When HNMe2 adsorbed on bare MgO(100) (coverage 0.71 per nm², intact) is calculated with r²SCAN+rVV10, the energy of adsorption, negative when adsorption is favorable is -0.85 eV.

When V_O point defect in a suspended BiOCl monolayer is calculated with dielectric-dependent range-separated hybrid r²SCAN, the lowest-energy charge state for a mid-gap Fermi level is 2 e, the stable charge state, max. is 2 e and the lower limit of the stable charge-state range is -2 e.

We ran LAK on r²SCAN geometries on a Zn atom (bonded to 4 O at 1.95 to 2.17 Å) in amorphous InGaZnO_x (In/Ga/Zn molar ratio 1/1/2) (defect-free, quenched sample 6) (remark: such values missed their lab check; a learned potential made the glass) and found that its nuclear quadrupole coupling constant C_Q of ⁶⁷Zn is 31.0 MHz.

When the point defect Ti<sub>Si</sub> in diamond cubic Si in Fd-3m (charge -1, spin 1/2, about D2d symmetry, nucleus: Ti with 4 Si at 2.50 Å, part of the defect and with the most spin) is calculated with hybrid DFT (HSE06) (remark: transition-metal guests' couplings missed their lab check; sensitive to the k-mesh; the orbital term is left out, and may be large), the anisotropic HFCC b(⁴⁷Ti) in A∥ = A<sub>iso</sub> + 2b is 11.2 MHz.

We ran DFT (r2SCAN) on an O atom (bonded to 1 In, 1 Ga and 1 Zn; 3.77 Å from the defect) at an O vacancy holding one H (charge +1; as H on metal; the missing O was bonded to 2 In and 1 Zn; nearest metals In at 1.9 Å, Zn at 2.3 Å, In at 2.6 Å, Ga at 2.9 Å and Ga at 3.3 Å) in amorphous In-Ga-Zn oxide (In:Ga:Zn = 3:2:1) (remark: not checked against measurements; a learned potential made the glass; includes a lasting rearrangement of the glass; without the cell's charged background, about 0.2 eV higher per unit of positive charge; with the core hole its sign may differ) and found that its initial-state O 1s core-level binding energy shift relative to the O average in the defect-free film is -0.86 eV and its initial-state O 1s core-level binding energy shift relative to the same atom in the defect-free structure is 0.02 eV.

When the aqueous cleavage of the Ge-Te bond of GeH2(OH)-TeGeH3 (a cluster model of GeTe) by HBr (3 further explicit waters, etchant at 1 mol/L, its parts already together, direct path with no adduct) is calculated with ωB97M-V/SMD//B3LYP-D4 (remark: this method missed its lab check; the vibrations don't confirm a saddle), the ΔG(separated reactants → TS, 25 °C) for concerted Ge–Br formation and Ge–Te cleavage is 62.2 kJ mol⁻¹.

We ran ωB97M-V/SMD//B3LYP-D4 on the first transition state in the aqueous cleavage of the Si-N bond of Si(NH2)3-NHSi(OH)3 (a cluster model of silicon nitride) by HF with H3O⁺ (3 further explicit waters, etchant at 1 mol/L, its parts already together, associative path; at this point: Si-F forms) and found that its Si–N(leaving group) Wiberg bond index is 0.87, its net atomic charge of the silicon centre from intrinsic atomic orbitals is 1.80 e, its IAO charge q(N) of the leaving atom is -1.21 e and its Si-F Wiberg bond order (forming bond) is 0.09.

When the gas-phase reaction Mo(NtBu)2(NMe2)2 + SiH4 → Mo(NtBu)2H(NMe2) + SiH3(NMe2) is calculated with ωB97M(2)//PBE0-D3(BJ) (remark: not checked against measurements), the molar enthalpy of reaction, Δ_rH_m, at 298 K is 14.0 kJ mol⁻¹.